DFT results

an O vacancy with added 2 H near the interface of orthorhombic Hf0.5Zr0.5O2(100) on amorphous SiO2, 5.9 Å into the orthorhombic Hf0.5Zr0.5O2 from interface 1 / TASK (remark: one site in one model; a broken-symmetry spin state; the same calculation in HSE06 missed its lab check) / transition level above valence band of orthorhombic Hf0.5Zr0.5O2 (-1/-2): 5.01 eV / transition level above valence band of orthorhombic Hf0.5Zr0.5O2 (-2/-3): 4.95 eV
an O vacancy near the interface of orthorhombic Hf0.5Zr0.5O2(100) on amorphous Al2O3, 5.9 Å into the orthorhombic Hf0.5Zr0.5O2 from interface 1, at a site bonded to 1 Hf + 2 Zr / hybrid DFT (HSE06) (remark: one site in one model; a metastable level; the defect moves or rebonds away from this site; this method missed its lab check) / transition level above valence band of orthorhombic Hf0.5Zr0.5O2 (+2/+1): 4.85 eV / transition level below conduction band of orthorhombic Hf0.5Zr0.5O2 (+2/+1): 0.71 eV / transition level above valence band of amorphous Al2O3 (+2/+1): 4.64 eV / transition level below conduction band of amorphous Al2O3 (+2/+1): 0.80 eV